## As3 Sb1 Sn2 Zn2 [C2, No. 5], (001) biaxial strain, ε$_∥$ = -2.4%, ε$_⊥$ = 0
optB88-vdW results
calculated energy gap: 0.0 eV

## Cu3 Ir1 [I4/mmm, No. 139]
r²SCAN results
calculated energy gap: 0.0 eV

## ferroelectric orthorhombic hafnium dioxide
r2SCAN0 results
calculated energy gap: 7.2 eV
experiment: HfO2 (monoclinic, P21/c): band gap = 5.8 eV

## Be3CdSeTe3 [R3m]
r²SCAN results
calculated energy gap: 1.4 eV

## As1 Ga1 In1 P1 [Pmm2, No. 25], uniaxial strain ∥ [001]: -1.2%
GLLB-SC results
calculated energy gap: 0.9 eV

## C15 CaAl$_2$ [Fd$\bar{3}$m, No. 227]
HSE12s results
calculated energy gap: 0.0 eV

## Ag1 Al6 Cu1 Ta4 [C2/m, No. 12]
GGA-PBEsol results
calculated energy gap: 0.0 eV

## Zn2Si2PAs3 [C2]
GGA-PBEsol results
calculated energy gap: 1.0 eV